According to DFT-PBEsol, Ni at the symmetric (10-13)[1-210] tilt GB in Ru (hcp) (segregant areal density 1.5 nm^-2) (remark: the same calculation in r2SCAN missed its lab check) has a segregation energy from its most stable site in bulk Ru (negative if bound) (most stable site) of -0.45 eV.